First-principles data

[r2SCAN] ZrGa2 on AlGaN2(10-10): interfacial energy = 1.34 J m⁻²
[r2SCAN+rVV10 with HSE06 band edges] SrP(10-10) [P-62m]/Mg2GeO4(110) [Fd-3m] heterojunction: VBO (SrP relative to Mg2GeO4) = 3.74 eV, CBO (SrP relative to Mg2GeO4) = -0.37 eV